Simulation summary

Pt₂MnAl in #139 by r2SCAN, for the best-conducting or the mean polarisation (remark: above a zero of ε1 at 3.72 eV that is too damped to count) → energy of the lowest plasmon for the best-conducting or the mean polarisation 17.55 eV
IrGa₂ in #70 by r2SCAN+rVV10, for the best-conducting or the mean polarisation (remark: above a zero of ε1 at 2.63 eV that is too damped to count) → energy of the lowest plasmon for the best-conducting or the mean polarisation 16.32 eV
Ni₂₀Al₃B₆ in #225 by r2SCAN, for the best-conducting or the mean polarisation (remark: above a zero of ε1 at 0.40 eV that is too damped to count) → energy of the lowest plasmon for the best-conducting or the mean polarisation 12.75 eV
Ti₅Te₄ in #87 by r2SCAN+rVV10, for the best-conducting or the mean polarisation (remark: above a zero of ε1 at 0.22 eV that is too damped to count) → energy of the lowest plasmon for the best-conducting or the mean polarisation 18.05 eV
Hf₂Zn in #139 by r2SCAN+rVV10, for the best-conducting or the mean polarisation (remark: above a zero of ε1 at 0.96 eV that is too damped to count) → energy of the lowest plasmon for the best-conducting or the mean polarisation 15.55 eV
Sc₂In₂Se in #166 by r2SCAN, for the best-conducting or the mean polarisation (remark: above a zero of ε1 at 5.74 eV that is too damped to count) → energy of the lowest plasmon for the best-conducting or the mean polarisation 11.48 eV
monoclinic Cr3Se4 in C2/m by r2SCAN, for the best-conducting or the mean polarisation (remark: above a zero of ε1 at 0.79 eV that is too damped to count) → energy of the lowest plasmon for the best-conducting or the mean polarisation 20.46 eV
La₃Mg₇Ir₄ in #12 by r2SCAN, for the best-conducting or the mean polarisation (remark: above a zero of ε1 at 1.58 eV that is too damped to count) → energy of the lowest plasmon for the best-conducting or the mean polarisation 12.86 eV
NiMn₂Te₄ in #227 by r2SCAN, for the best-conducting or the mean polarisation (remark: above a zero of ε1 at 1.47 eV that is too damped to count) → energy of the lowest plasmon for the best-conducting or the mean polarisation 16.74 eV
BaTaO3 in Pm-3m by r2SCAN, for the best-conducting or the mean polarisation → energy of the lowest plasmon for the best-conducting or the mean polarisation 2.04 eV
Zr2CuGeSi3 in Cmcm by r2SCAN, for the best-conducting or the mean polarisation (remark: above a zero of ε1 at 0.65 eV that is too damped to count) → energy of the lowest plasmon for the best-conducting or the mean polarisation 18.03 eV
Nb₅W₃ in #123 by r2SCAN, for the best-conducting or the mean polarisation (remark: above a zero of ε1 at 3.74 eV that is too damped to count) → energy of the lowest plasmon for the best-conducting or the mean polarisation 14.17 eV
Cr₅B₃ in #140, wavelength: 430, thickness: 10 by r2SCAN, for the best-conducting or the mean polarisation (remark: above a zero of ε1 at 2.01 eV that is too damped to count) → energy of the lowest plasmon for the best-conducting or the mean polarisation 13.15 eV
Zr₂NiP in #11 by r2SCAN, for the best-conducting or the mean polarisation (remark: above a zero of ε1 at 1.69 eV that is too damped to count) → energy of the lowest plasmon for the best-conducting or the mean polarisation 18.07 eV
Pd2Se in Pnma by r2SCAN+rVV10, for the best-conducting or the mean polarisation (remark: above a zero of ε1 at 4.83 eV that is too damped to count) → energy of the lowest plasmon for the best-conducting or the mean polarisation 16.52 eV
Ni₂MnAl in #225 by r2SCAN, for the best-conducting or the mean polarisation (remark: above a zero of ε1 at 1.72 eV that is too damped to count) → energy of the lowest plasmon for the best-conducting or the mean polarisation 16.19 eV
Ti₅Mo₃ in #25 by r2SCAN, for the best-conducting or the mean polarisation (remark: above a zero of ε1 at 2.90 eV that is too damped to count) → energy of the lowest plasmon for the best-conducting or the mean polarisation 11.22 eV
BaGaBi₂ in #63 by r2SCAN, for the best-conducting or the mean polarisation (remark: above a zero of ε1 at 1.62 eV that is too damped to count) → energy of the lowest plasmon for the best-conducting or the mean polarisation 11.00 eV
MgTi3N4 in Cmmm by r2SCAN, for the best-conducting or the mean polarisation (remark: above a zero of ε1 at 1.88 eV that is too damped to count) → energy of the lowest plasmon for the best-conducting or the mean polarisation 11.71 eV
MgBi₂ in #12 by r2SCAN+rVV10, for the best-conducting or the mean polarisation → energy of the lowest plasmon for the best-conducting or the mean polarisation 13.05 eV
Sr₄NiZn₃ in #25 by r2SCAN, for the best-conducting or the mean polarisation → energy of the lowest plasmon for the best-conducting or the mean polarisation 9.69 eV
Pm₂SCl₂ in #166 by r2SCAN, for the best-conducting or the mean polarisation (remark: above a zero of ε1 at 2.43 eV that is too damped to count) → energy of the lowest plasmon for the best-conducting or the mean polarisation 3.25 eV
3C-SrIrO₃ by r2SCAN, for the best-conducting or the mean polarisation → energy of the lowest plasmon for the best-conducting or the mean polarisation 1.13 eV
Sc₃GeTe₂ in #70 by r2SCAN, for the best-conducting or the mean polarisation → energy of the lowest plasmon for the best-conducting or the mean polarisation 0.87 eV